Task: estimate the DFT (PBEsol) result for Nb2Co8NiAl (P3m1).
Answer: lattice parameter a 4.636 Å and lattice parameter c 7.506 Å

Task: estimate the r2SCAN meta-GGA result for substitutional Zn on the W site (ZnW) in delta-tungsten mononitride (P-6m2) (1 out of 18).
Answer: lattice parameter a 2.852 Å, lattice parameter c 2.894 Å, ⟨d⟩ from the doped site to its 6 NNs 2.249 Å and relative variation of the volume per atom 0.049 %

Q: What does r2SCAN+D3(BJ) give for NbWS4 (Cm)?
A: The lattice parameter a is 5.624 Å, the lattice constant b is 3.247 Å and the lattice parameter c is 24.40 Å.

Task: estimate the r2SCAN meta-GGA result for tetragonal diplatinum silicide.
Answer: lattice parameter a 3.942 Å, lattice parameter c 5.961 Å, density ρ 14.99 g/cm3, mean nearest-neighbor separation 2.471 Å and mean interatomic distance between platinum and its 10 nearest neighbouring atoms 2.700 Å
When it is measured, a = 3.933, c = 5.91 Å (α, ZrH2 type, at 34 at.% Si) and the density is 16.268 g/cm³ (X-ray).